Simulation summary

Crystal  Symmetry  System  Theory  Substitutional energy [eV]
C3 Cr2 Hf2  P-1  Co_Cr, site fraction 1/10  HSE06  0.25
Al3 Ni5  Cmmm  Cu_Al (next to 4 Al and 8 Ni), site fraction 1/12  r2SCAN  1.11